{"compound": "α-cristobalite SiO2(101) with 4.9 single silanols per nm²", "system": "band of the O-H stretch of weakly hydrogen-bonded OH bonded to Si (one mode per cell) at the reacting site before the step O-Ru(C5H5)* + H2O → O-Ru(OH)* + CpH (earlier: RuCp2 binds at O-H and loses Cp as CpH), 1.6 nm² cell", "method": "r2SCAN+rVV10", "remark": "such values missed their lab check in r2SCAN+rVV10", "harmonic wavenumber [cm-1]": 3678, "harmonic wavenumber with D in place of H [cm-1]": 2679}